First-principles data

Q: What does HSE06+D3 give for chalcopyrite GaAlAs2?
A: The total magnetic moment per atom is 0.00 μB per atom.

Task: estimate the r²SCAN result for PtSnTe (platinum tin telluride) (Pca2_1).
Answer: computed band gap 0.06 eV

Task: estimate the r²SCAN result for Ba6ScAl4IrO15 (Pc).
Answer: ρ 5.89 g/cc, formation energy ΔE_cp relative to the most competing phases 65 meV per atom and cohesion energy 5.96 eV per atom

Q: What does HSE06 give for Ru2Se3S (P2_1)?
A: The formation energy is -0.67 eV per atom.

Task: estimate the HSE06 result for Y2MgGeO6 (P2_1/c).
Answer: computed smallest valence-to-conduction band separation at the same k-point 6.68 eV and computed band gap including spin-orbit coupling 6.67 eV

Q: What does r²SCAN+U give for Ca2MnCr2VO8 (Pc)?
A: The total magnetic moment per atom is 0.00 μB per atom.

Task: estimate the r²SCAN result for La2GaAlN4 (lanthanum gallium aluminum nitride) (I-4).
Answer: shear modulus 57 GPa and elastic modulus (E) 149 GPa

Q: What does r²SCAN+rVV10 give for CsSe3S3 (P-1)?
A: The shear modulus is 5 GPa and the elastic modulus (E) is 13 GPa.